First-principles data

| crystal | symmetry | system | method | result |
|---|---|---|---|---|
| (100)-oriented TiPtSi2 surface | #31 | d_slab = 8.0 Å | DFT (PBE) | density of states within about 0.2 eV of the Fermi level 0.471 states/eV per atom |
| SnMoS4 | #59 | two-dimensional (2D) nanosheet, thickness 1 layer | r2SCAN+rVV10 | density of states within about 0.2 eV of the Fermi level 0.342 states/eV per atom |
| MoRu | P-6m2 | (11-20) surface, 8.3 Å film | DFT (r2SCAN) | density of states within about 0.2 eV of the Fermi level 0.937 states/eV per atom |
| (100)-oriented tetragonal rutile vanadium(IV) oxide surface | - | d_slab = 6.9 Å | DFT (PBE) | density of states within about 0.2 eV of the Fermi level 0.412 states/eV per atom; spin polarisation near the Fermi level 95.70 %; largest spin moment on one atom 1.486 μB |
| (10-10)-oriented Ta2ZrN3 surface | #189 | d_slab = 9.2 Å | DFT (PBE) | density of states within about 0.2 eV of the Fermi level 0.392 states/eV per atom |
| MgMnGe | P4/nmm | (001) surface, 12.9 Å film | DFT (PBEsol) | density of states within about 0.2 eV of the Fermi level 0.553 states/eV per atom; largest spin moment on one atom 2.061 μB |
| (100)-oriented Fe2CoNi surface | #119 | d_slab = 3.5 Å | DFT (PBE) | density of states within about 0.2 eV of the Fermi level 1.015 states/eV per atom; spin polarisation near the Fermi level -66.27 %; largest spin moment on one atom 2.936 μB |
| (010)-oriented W2GeSi3 surface | #38 | d_slab = 9.1 Å | DFT (PBEsol) | density of states within about 0.2 eV of the Fermi level 0.532 states/eV per atom |
| InGa | #221 | - | LDA (VWN) | density of states within about 0.2 eV of the Fermi level 0.406 states/eV per atom; mean Fermi velocity 14.31 10⁵ m/s |
| (100)-oriented Zr3Ta2C5 surface | #166 | d_slab = 8.4 Å | DFT (PBE) | density of states within about 0.2 eV of the Fermi level 0.530 states/eV per atom |
| TiSSe | #156 | two-dimensional (2D) nanosheet, 2 layers thick | PBE+D3(BJ) | density of states within about 0.2 eV of the Fermi level 0.245 states/eV per atom |
| (11-20)-oriented YTaC2 surface | #166 | d_slab = 9.7 Å | DFT (PBE) | density of states within about 0.2 eV of the Fermi level 0.253 states/eV per atom |
| (010)-oriented WMo2AlN4 surface | #8 | d_slab = 4.6 Å | DFT (PBE) | density of states within about 0.2 eV of the Fermi level 0.261 states/eV per atom |
| MnPdGe | - | (10-10)-cut slab, approx. thickness 10 Å, Pt instead of the outermost Pd | DFT (LDA) | density of states within about 0.2 eV of the Fermi level 0.563 states/eV per atom; spin polarisation near the Fermi level -34.77 %; largest spin moment on one atom 3.413 μB |
| WMoGeSi3 | Amm2 | - | SCAN | density of states within about 0.2 eV of the Fermi level 0.072 states/eV per atom |
| (100)-oriented epsilon-Au3In surface | - | d_slab = 4.7 Å | DFT (LDA) | density of states within about 0.2 eV of the Fermi level 0.298 states/eV per atom |